We ran DFT (PBEsol) on a Mn dopant on a Zn site (Mn_Zn) in wurtzite zinc(II) oxide (q = +1, spin state 2S = 4) (remark: from a small supercell, whose images affect the defect strongly; sensitive to a small gap between the defect's levels) and found that its on-site force constant of Mn along the softest direction is 8.9 eV/Å², its intermediate principal on-site spring constant k_mid of manganese is 13.9 eV/Å² and its on-site force constant of Mn along the stiffest direction is 17.3 eV/Å².